Calculated properties

Crystal & Symmetry & Functional & Result \\
\hline
Ag3Sn & Amm2 & r2SCAN meta-GGA & total magnetic moment per atom 0.00 μ_B/atom \\
GaGe$_{2}$Lu$_{3}$Mg$_{2}$O$_{12}$ & I4$_{1}$/acd & HSE06 hybrid DFT & calculated smallest valence-to-conduction band separation at the same k-point 5.14 eV \\